Computed values

Formula  System  Functional  Shortest O(adsorbate)-In(surface) bond length [Å]  Shortest C(adsorbate)-P(surface) bond length [Å]  Maximum change in C–C bond length upon adsorption [Å]  Largest C-O bond length change, adsorbed minus free molecule [Å]  Largest C-F bond length change, adsorbed minus free molecule [Å]
hexafluoroacetylacetone (enol) adsorbed on bare InP(110)  coverage 0.68 per nm², intact  r²SCAN+rVV10  2.15  1.97  0.128  0.086  0.021